Simulation summary

HfO2 (hafnium(IV) oxide) in Pca21, No. 29, complex formed by the O vacancy and Mg replacing Hf | HSE06 | defect magnetic moment μ in the q = 0 state 0 μ_B | defect magnetic moment μ in the q = -1 state 1 μ_B | defect magnetic moment μ in the q = -2 state 0 μ_B | defect magnetic moment μ in the q = -4 state 0 μ_B